compound & symmetry & functional & result \\
\hline
BaSr2Tc2O7 & I4/mmm & HSE06 hybrid DFT & computed E_g (direct) 3.07 eV \\
AlTa3N6 & C2/m & r2SCAN meta-GGA & volume per atom 12.2 Å³/atom \\
Fe2CoSb3 & P63/mmc & r2SCAN meta-GGA & net magnetic moment μ 0.00 Bohr magnetons per atom \\
Hf2TeO6 & C2/c & r²SCAN+rVV10 & formation enthalpy -2.86 eV atom⁻¹ \\